According to DFT-PBEsol, the (0001) surface of rhombohedral Sb [R-3m] (11.0 Å film) has a work function φ of 4.40 eV. As measured, Sb (R-3m) has a work function of 4.55 eV (polycrystal, preferred literature value).
According to DFT-PBE, a (001) slab of TiMo (approx. thickness: 10 Å, orientation: {211} (parent cubic basis), substitution: Hf for outermost Ti) has a work function φ of 3.32 eV.
According to DFT-PBE, a (010)-oriented ordered NiGe0.5Si0.5 surface [No. 26] (slab thickness = 11.3 Å) has a work function φ of 4.07 eV.
According to DFT (LDA), a (010)-oriented VTiSi2 surface [No. 65] (slab thickness = 6.3 Å) has a work function φ of 4.18 eV.
According to r2SCAN+rVV10, a (100)-oriented Ni2Cu3 surface [No. 12] (slab thickness = 7.2 Å) has a work function φ of 4.85 eV.
According to DFT (r2SCAN), a (001)-oriented palladium diphosphide surface [No. 15] (slab thickness = 12.4 Å) has a work function φ of 5.13 eV.
At the DFT (LDA) level, a (110) slab of iron monoaluminide (thickness ~8 Å, Sn replacing the outermost Al atoms) shows a work function φ of 4.35 eV.
According to DFT-PBE, a (110)-oriented rhenium ditelluride surface [No. 205] (slab thickness = 6.9 Å) has a work function φ of 4.43 eV.
According to PW91, a (010)-oriented Zr4CN surface [No. 65] (slab thickness = 15.3 Å) has a work function φ of 3.22 eV.
According to DFT (r2SCAN), a (10-11)-oriented tetraindium tritelluride surface [No. 166] (slab thickness = 3.7 Å) has a work function φ of 4.50 eV.
At the DFT (r2SCAN) level, a (001)-oriented rock-salt titanium nitride surface (slab thickness = 8.4 Å) shows a work function φ of 2.66 eV. Measurements on TiN (Fm-3m) find a work function of 4.5 eV.
According to SCAN, a (001)-oriented Cd2P3I surface [No. 15] (slab thickness = 14.7 Å) has a work function φ of 5.03 eV.
According to DFT-PBE, I substituting for S in a sheet of MoS2 (12.5% I) (remark: doubtful) has a work function φ of 4.55 eV.
At the DFT-PBE level, a (111)-oriented fluorite-type nickel disilicide surface (slab thickness = 6.2 Å) shows a work function φ of 4.50 eV. As measured, NiSi2 (Fm-3m) has a work function of 5.03 eV.
According to DFT (r2SCAN), a (100)-oriented ordered Ta0.5Nb1.5VC3 surface [No. 12] (slab thickness = 13.8 Å) has a work function φ of 4.12 eV.
At the DFT (LDA) level, a (100)-oriented AlSnN2Br surface [No. 119] (slab thickness = 3.7 Å) shows a work function φ of 5.28 eV.
At the DFT-PBE level, the (010) surface of CoNiGe2 [Pmn21] (16.0 Å film) shows a work function φ of 4.64 eV.
According to DFT-PBE, a (010)-oriented Ta2W3 surface [No. 69] (slab thickness = 4.6 Å) has a work function φ of 4.66 eV.
At the DFT (LDA) level, the (010) surface of Ti3Cu2Al [Pmmn] (8.3 Å film) shows a work function φ of 4.35 eV.
At the DFT-PBE level, a (001) slab of ZrNi (thickness ~8 Å, Pt replacing the outermost Ni atoms) shows a work function φ of 4.19 eV.
According to DFT-PBEsol, a (110)-oriented B2 CoFe surface [No. 221] (slab thickness = 6.0 Å) has a work function φ of 4.05 eV.
At the DFT-PBE level, a (110)-oriented CaF2-type AuIn2 surface (slab thickness = 11.8 Å) shows a work function φ of 4.18 eV.
At the DFT (LDA) level, a (010)-oriented TiTaGe2 surface [No. 38] (slab thickness = 4.5 Å) shows a work function φ of 3.84 eV.
According to DFT-PBEsol, the (010) surface of Ta2WCN2 [Amm2] (8.8 Å film) has a work function φ of 4.28 eV.